Computed values

- N2H4* → NH2NH* + H* on Ru(0001) with 1.3 chd per nm², 1.59 nm² cell, chd: 1,3-cyclohexadiene: rev-vdW-DF2 (remark: the search may have missed a lower arrangement of the layer) N–H distance in the transition state, breaking bond 1.50 angstrom, magnitude of the imaginary frequency at the transition state in the rigid-slab approximation 1226 cm⁻¹, net Bader charge of the adsorbate at the transition state -0.21 e, ΔZPE‡ (forward) -0.26 eV
- surface step NH3* + Cl* → NH2* + HCl* on the Al/Ru-terminated (110) face of RuAl: rev-vdW-DF2 N–H distance in the transition state, breaking bond 2.69 angstrom, forming H-Cl bond distance at the TS 1.31 angstrom, magnitude of the imaginary frequency at the transition state in the rigid-slab approximation 69 cm⁻¹, net Bader charge of the adsorbate at the transition state -0.64 e, ΔZPE‡ (forward) -0.15 eV
- NH3_ads + F_ads → NH2_ads + HF_ads on mixed Si/Ti-terminated C54-TiSi2(131) (a < b < c): rev-vdW-DF2 N–H distance in the transition state, breaking bond 4.78 angstrom, forming H-F bond distance at the TS 0.96 angstrom, magnitude of the imaginary frequency at the transition state in the rigid-slab approximation 215 cm⁻¹, net Bader charge of the adsorbate at the transition state -0.52 e, ΔZPE‡ (forward) -0.14 eV
- the reaction Mo((CH3)3CN)2(NH)* → Mo((CH3)3CNH)((CH3)3CN)N* on Mo/N-terminated β-Mo2N(001): rev-vdW-DF2 N–H distance in the transition state, breaking bond 1.35 angstrom, forming N-H bond distance at the TS 1.42 angstrom, magnitude of the imaginary frequency at the transition state in the rigid-slab approximation 1724 cm⁻¹, net Bader charge of the adsorbate at the transition state -1.22 e, ΔZPE‡ (forward) -0.15 eV
- the reaction Hf(NH3)CpCl3* → Hf(HCl)(NH2)CpCl2* on Hf/N-terminated HfN(100): rev-vdW-DF2 (remark: the barrier may be far too high, as the path may not begin at the reactant's lowest pose; a reactant or product has no intact minimum; further bonds break past the saddle) N–H distance in the transition state, breaking bond 1.11 angstrom, forming Cl-H bond distance at the TS 1.85 angstrom, magnitude of the imaginary frequency at the transition state in the rigid-slab approximation 54 cm⁻¹, net Bader charge of the adsorbate at the transition state -0.77 e, ΔZPE‡ (forward) 0.04 eV